DFT results

Crystal	Space group	Case	Functional	Remark	Result
gas-phase dissociative electron attachment e⁻ + AlMe2(tBu) → AlMe2⁻ + tBu	-	-	B2GP-PLYP-D3(BJ)//ωB97X-D3(BJ)	not checked against measurements	thermochemical threshold at 0 K 2.10 eV
fluorinated α-Al2O3 (0001) surface with an F coverage of 15.3 nm⁻²	-	reaction AlBr3* → Al vacancy + AlBr3(g) at a top Al atom (originally bonded to 3 O and 3 F), 1.37 nm² cell	ωB97M-V//r²SCAN+rVV10	not checked against measurements	energy change on desorption of the etch product 1.08 eV
a-InGaZnO (In:Ga:Zn = 4:2:3)	-	O atom (bonded to 1 In and 2 Ga; 2.94 Å from the defect) at an O vacancy holding one H (charge -1; as H on metal; the missing O was bonded to 2 In and 2 Zn; nearest metals In at 2.1 Å, Zn at 2.2 Å, Zn at 2.3 Å, In at 2.4 Å and In at 2.8 Å)	LAK on r²SCAN geometries	such values missed their lab check; a learned potential made the glass; it may ionize in a larger cell; metals trap two of the electrons, and in HSE06 such forms are almost never as stable as charge +1	oxygen-17 quadrupolar coupling C_Q 5.80 MHz
a-SiO2 slab with 4.1 surface OH per nm²	-	reaction O-H* + HfCp(NMe2)3 → O-Hf(C5H5)(NMe2)2* + HNMe2 (HfCp(NMe2)3 = (cyclopentadienyl)tris(dimethylamido)hafnium) at a full inhibitor layer of benzotriazole (bound by benzotriazole + OH* → C6H4N3* + H2O; 2.1 per nm²), less one molecule per cell,, 1.45 nm² cell, gas at 10 Pa	transition-state theory on r²SCAN+rVV10	not checked against measurements; from a constrained structure, not a true saddle; one patch of a glass that a learned potential made; the reference layer relaxed to a lower form; the slab has a lower form; with estimated vibrations	log₁₀ of the net reaction rate per surface site (s⁻¹) at 150 °C, side reactions ignored 4.0; log₁₀ of the net reaction rate per surface site (s⁻¹) at 250 °C, side reactions ignored 2.7; log₁₀ of the net reaction rate per surface site (s⁻¹) at 350 °C, side reactions ignored 1.5
ZrO2 in the tetragonal P42/nmc phase with 6.25% cerium substitution on the cation sublattice	-	clamped to the polar phase's (001) plane at -1% biaxial strain, in its own lowest orientation, one quasi-random Zr30Ce2O64 cell	r²SCAN+rVV10	-	mass per unit volume 6.211 g/cc; effective polar-mode frequency 224 cm⁻¹
fluorosilicate glass (SiOF) with 7% F (modelled as Si36F8O68)	-	reaction Si-F + NH3 → Si-NH2 + HF of one molecule with one Si-F bond, at one 1.58 Å bond picked for a low transition state, with the attacked Si bonded to F at 1.58, O at 1.60, O at 1.61 and O at 1.62 Å, and the leaving F to Si at 1.58 Å, the 2nd of 2 such	r²SCAN+rVV10	not checked against measurements; the glass is a bond-switching model	initial-state energy (molecule next to the bond) referenced to the free gas and the bare glass -0.53 eV
amorphous indium gallium oxide with an atomic In:Ga ratio of 2:1	-	O atom (bonded to 4 In; 3.77 Å from the defect) at an O vacancy (charge +2; the missing O was bonded to 2 In and 1 Ga; nearest metals Ga at 1.8 Å, In at 2.5 Å, In at 2.6 Å, In at 2.9 Å and In at 3.4 Å)	LAK on r²SCAN geometries	such values missed their lab check; a learned potential made the glass; includes a lasting rearrangement of the glass	oxygen-17 quadrupolar coupling C_Q 2.90 MHz
atomic N adsorbed on β-Si3N4(0001) with 6.0 OH and 6.0 NH per nm²	-	coverage 0.67 per nm²	r²SCAN+rVV10	the surface is metastable, as it has a lower form; a bond of the surface opens	surface distortion energy 4.16 eV; adsorbate-surface interaction energy relative to the deformed fragments -5.46 eV; nonlocal correlation contribution to the adsorption energy (dispersion) -0.11 eV; zero-point vibrational energy difference upon adsorption 0.12 eV; highest harmonic wavenumber of the adsorbate 1324 cm⁻¹
pair of neutral Ti and Fe atoms in vacuum	-	lowest electronic state found, head-on collision, by centre-of-mass energy	scalar-relativistic r²SCAN	not checked against measurements	distance of closest approach at 300 eV 0.687 Å; distance of closest approach at 1000 eV 0.507 Å; distance of closest approach at 3000 eV 0.341 Å
TaN	P-6m2	Cu on Ta's site	RPBE on r²SCAN geometries	not checked against measurements	defect formation energy of dissolved Cu, chemical potentials fixed by bulk Cu and bulk Ta 3.72 eV
unsupported (112) thin film of I41/amd anatase TiO2 with a thickness of 3 metal-atom layers	-	bare	r²SCAN+rVV10	not checked against measurements	surface stress f_xx (x along the 5.34 Å cell edge, tensile > 0) -1.35 N/m; surface stress f_⊥ (perpendicular to the 5.34 Å cell edge, positive for tension) -0.13 N/m; unsigned shear surface stress along the cell's 5.34 Å side 0.00 N/m
2×1-reconstructed Si(001) with all other surface sites terminated by H	-	reaction B(CH3)3(g) → B(CH3)2* + CH3* (dissociative adsorption) at the two atoms of one dimer (bare Si and bare Si), 2.36 nm² cell	r²SCAN+rVV10	not checked against measurements	energy of adsorption of the unreacted species (exothermic taken as negative) -0.40 eV; final-state energy referenced to the separated reactants -2.24 eV
pristine monoclinic HfO2(-111)	-	Ru atom (bonded to 10 C) of intact adsorbed Ru(EtCp)2, coverage 0.76 per nm²	r²SCAN ΔSCF on r²SCAN+rVV10 geometries	its lab check passed, but had no case like this; its calibration, in a metal, may not carry over; less sure for a transition metal in a compound	Ru 3d5/2 binding energy (referenced to the vacuum level of the adsorbate-free surface, calibrated to one measured line) 285.62 eV
rutile TiO2 with 1 Ba for Ti and 1 O vacancy in 12 formula units	-	lowest arrangement found, stress-free, space group P1, the ideal rutile cell's axes a ≤ b	r²SCAN+rVV10	this method missed its lab check; the rutile cell is probably only metastable; the rutile cell is partly reconstructed; the rutile cell can't hold a distortion that may lower it; the cell is polar, so this may be a frozen ferroelectric's response; undoped rutile TiO2 comes out much too soft	polar soft-mode frequency ω_SM along a 168 cm⁻¹; soft phonon frequency for polarization along b 168 cm⁻¹; ω_soft (E ∥ c) 105 cm⁻¹; ratio of the soft-mode dielectric strength to the ionic permittivity along a 0.17; relative contribution of the soft mode to the lattice dielectric constant along b 0.15; soft-mode fraction of the ionic dielectric constant along c 0.16
aqueous cleavage of the Si-Cl bond of Si(OSiH3)(OH)2-Cl (a cluster model of SiO2 with leftover Cl) by HF	-	3 further explicit waters, etchant at 1 mol/L, associative path	PBE0-D3(BJ)/SMD//B3LYP-D4	this method missed its lab check; the change with temperature is unreliable	log10(k_Eyring/s⁻¹) per bond at 80 °C with 1 mol/L etchant 4.6
NH3* → NH2* + H* on Rh(111) precovered with 3.0 CH2CHCH2/nm²	-	1.01 nm² cell	harmonic transition-state theory on r²SCAN+rVV10//rev-vdW-DF2	the same calculation in rev-vdW-DF2 missed its lab check on clean surfaces' barriers; the slab's lower magnetic state isn't used	log10 of the forward rate constant in s⁻¹ at 200 °C 2.5; log10 of the forward rate constant in s⁻¹ at 300 °C 4.5; log10 of the forward rate constant in s⁻¹ at 400 °C 5.9; log10 of the reverse rate constant in s⁻¹ at 300 °C, per site at unit coverages 2.8; log10 of the reactive sticking probability at 300 °C, assuming no blocking by the layer -4.4
splitting of chemisorbed NH2 into adsorbed NH and a hydrogen adatom on Si-terminated NbSi2(10-12)	-	-	r²SCAN+rVV10//rev-vdW-DF2	the same calculation in rev-vdW-DF2 missed its lab check; the surface itself rearranges	activation energy from the adsorbed reactant 1.47 eV
reaction Ti(CH3CH(CH3)O)3(CH3C(CH3)O)* → Ti(CH3CH(CH3)O)3* + CH3C(CH3)O* on Al-terminated Al3Ti(110)	-	-	RPBE//rev-vdW-DF2	-	activation energy from the adsorbed reactant 0.92 eV
pair of neutral Mg and Rb atoms in vacuum	-	lowest electronic state found, relative to the separate atoms	scalar-relativistic LDA	not checked against measurements	potential energy of interaction with the atoms 0.2 Å apart 8450.4 eV; potential energy of interaction with the atoms 0.25 Å apart 5286.3 eV; potential energy of interaction with the atoms 0.3 Å apart 3452.2 eV; potential energy of interaction with the atoms 0.35 Å apart 2351.5 eV; potential energy of interaction with the atoms 0.4 Å apart 1669.9 eV; potential energy of interaction with the atoms 0.45 Å apart 1230.1 eV
Zr2Cu	I4/mmm	r2SCAN structure	HSE06 + Boltzmann transport with a constant mean free path	not checked against measurements; the lattice has imaginary phonons at 295 K in one or more functionals	transverse orbital magnetoresistance Δρ/ρ at Bλ = 100 T nm (averaged over three axes) 2.4 %; transverse orbital magnetoresistance Δρ/ρ at Bλ = 1000 T nm (averaged over three axes) 54 %; longitudinal orbital magnetoresistance Δρ/ρ at Bℓ = 100 T nm, averaged over three axes 1.1 %; longitudinal orbital magnetoresistance Δρ/ρ at Bℓ = 1000 T nm, averaged over three axes 17 %
monoclinic (P21/c) Hf0.5Zr0.5O2 with Ba on 3.12% of the cation sites and compensating vacancies on 1.56% of the O sites	-	clamped to the polar phase's (111) plane at -1% biaxial strain, in its own lowest orientation, one quasi-random Zr16Hf15BaO63 cell	r²SCAN+rVV10	the monoclinic phase is strongly distorted	V per cation 35.11 Å^3; average in-plane stress (positive = tensile, negative = compressive) 0.0 GPa
a-ZrO2	-	reaction Zr-O + H2 → Zr-H + H-O of one molecule with one Zr-O bond, at one 2.01 Å bond picked for a low transition state, with the attacked Zr bonded to 7 O, and the leaving O to 2 Zr at an angle of 150° to the bond, with the molecule beside it, before it reacts	r²SCAN+rVV10	a learned potential made the glass	Bader atomic charge Q of the attacked zirconium centre 2.67 e; net atomic charge of the leaving O from Bader analysis -1.23 e; Bader charge on the attacking H atom of the molecule -0.03 e; Bader charge on the transferred H atom 0.00 e
one Sb atom on free-standing monolayer 1T-ZrS2 with two S vacancies, one in each face and as close as they can be	-	-	RPBE on r²SCAN+rVV10 geometries	the same calculation in r2SCAN+rVV10 missed its lab check; may not be converged; the empty opening is metastable	binding energy at the global-minimum site with respect to the free atom, positive if bound 2.88 eV; transition-state energy relative to the isolated atom, for passage through the sheet -1.27 eV; energy change from an adatom on the pristine sheet to the most stable site -2.65 eV; energy at the top of the pass-through path measured from the adatom state on the pristine monolayer -1.04 eV
a-InGaZnO4 (cooling rate 270 K/ps)	-	O atom (bonded to 1 In and 2 Zn at 1.84 to 2.03 Å), defect-free, quenched sample 3	LAK on r²SCAN geometries	such values missed their lab check; a learned potential made the glass	oxygen-17 quadrupolar coupling C_Q 3.73 MHz